SbAs2Se6 in C2/c by r2SCAN+rVV10 => ρ × λ (worst axis) 91.1 ×10⁻¹⁶ Ω m²
Sr3La3Si4 in Amm2 by r²SCAN => ρ × λ (worst axis) 343 ×10⁻¹⁶ Ω m²
Mg4Ni5Sn6 in R3m by r²SCAN => ρ × λ (worst axis) 13.7 ×10⁻¹⁶ Ω m²
SrFe4Si6 in I-42m by r²SCAN => ρ × λ (worst axis) 894 ×10⁻¹⁶ Ω m²
La5Ge2Se2 in Cmce by r2SCAN+rVV10 => ρ × λ (worst axis) 53.9 ×10⁻¹⁶ Ω m²
CaPd2Bi in Pmmn by r²SCAN => ρ × λ (worst axis) 27.5 ×10⁻¹⁶ Ω m²
Ag2InSnSe4 in Pmn21 by r2SCAN+rVV10 => ρ × λ (worst axis) 960 ×10⁻¹⁶ Ω m²
Fe6NiPt in Cmmm by r²SCAN => ρ × λ (worst axis) 12.6 ×10⁻¹⁶ Ω m², charge-current spin polarization P_j 77 %
KYbS2 in R-3m by r²SCAN => ρ × λ (worst axis) 612 ×10⁻¹⁶ Ω m²
Ta2Ru3Rh3 in Pmmm by r²SCAN => ρ × λ (worst axis) 10.2 ×10⁻¹⁶ Ω m², charge-current spin polarization P_j -2 %
LaRhAs in P63/mmc by r²SCAN => ρ × λ (worst axis) 21.1 ×10⁻¹⁶ Ω m²
ZnCrSnSe4 in Imma by r²SCAN => ρ × λ (worst axis) 34.2 ×10⁻¹⁶ Ω m², charge-current spin polarization P_j 6 %
TmCo2Ge2 in I4/mmm by r²SCAN => ρ × λ (worst axis) 24.4 ×10⁻¹⁶ Ω m²
Pd8In2Bi in C2/m by r²SCAN => ρ × λ (worst axis) 14.4 ×10⁻¹⁶ Ω m²
ScMnNiSi2 in I-4m2 by r²SCAN => ρ × λ (worst axis) 35.8 ×10⁻¹⁶ Ω m²
Ta5Ru6Sn in P2/m by r²SCAN => ρ × λ (worst axis) 28.3 ×10⁻¹⁶ Ω m²
Pt2RhS4 in Imma by r²SCAN => ρ × λ (worst axis) 24.8 ×10⁻¹⁶ Ω m²
Ni8In2Sb in C2/m by r²SCAN => ρ × λ (worst axis) 10.8 ×10⁻¹⁶ Ω m²
Mn5Al2SiB2 in P4/mbm by r²SCAN => ρ × λ (worst axis) 24.5 ×10⁻¹⁶ Ω m², charge-current spin polarization P_j -13 %
Mg2PtNpO8 in Cmmm by r²SCAN => ρ × λ (worst axis) 909 ×10⁻¹⁶ Ω m²
Sc5ZrPd6 in Immm by r²SCAN => ρ × λ (worst axis) 11.2 ×10⁻¹⁶ Ω m²
K3Po2S in P-62m by r2SCAN+rVV10 => ρ × λ (worst axis) 495 ×10⁻¹⁶ Ω m²
Ca8Zn2Ga in Cm by r²SCAN => ρ × λ (worst axis) 52.6 ×10⁻¹⁶ Ω m², charge-current spin polarization P_j -40 %
Pd4Pt3Zn2 in C2/m by r²SCAN => ρ × λ (worst axis) 19.4 ×10⁻¹⁶ Ω m²